DFT results

compound; space group; functional; result
orthorhombic RbSiH5; No. 46; r2SCAN; E(VB) − E(VB−1) 0.34 eV
rhombohedral Cu4SbP10; No. 160; r2SCAN; "450 nm reflectance 40 %; 550 nm reflectance 39 %; 633 nm reflectance 40 %; 650 nm reflectance 40 %"